Computed values

## reduced-density amorphous InGaZnO₄ (ρ = 5.53 g cm⁻³), Ga atom (bonded to 4 O; 2.90 Å from the defect) at an O vacancy (charge 0; the missing O was bonded to 2 Ga and 2 Zn; nearest metals Ga at 1.2 Å, Zn at 1.8 Å, Zn at 1.9 Å, Ga at 2.6 Å and Ga at 2.9 Å)
r2SCAN meta-GGA results
remark: such values missed their lab check; a learned potential made the glass
⁷¹Ga quadrupole coupling constant (C_Q): -20.6 MHz
quadrupolar asymmetry parameter ηQ: 0.45